First-principles data

Compound	System	Functional	Remark	ΔE of dissociation at 0 K [eV]
anion dissociation (NbCl₅(NH₃)⁻ → NbCl₄(NH₃) + Cl⁻, gas phase)	-	ωB97M-V//ωB97X-D3(BJ)	not checked against measurements	2.36
gas-phase release of a singly charged oxygen cation from SbOF⁺ to form SbF	-	ωB97M-V//ωB97X-D3(BJ)	not checked against measurements	8.11
gas-phase dissociation Mo(C2Me2)(CO)4⁺ → Mo(C2Me2)(CO)3 + CO⁺	C2Me2: 2-butyne	ωB97M-V//ωB97X-D3(BJ)	not checked against measurements	8.73
reaction PHF⁺(g) → PH⁺(g) + F(g)	-	ωB97M-V//ωB97X-D3(BJ)	not checked against measurements	5.50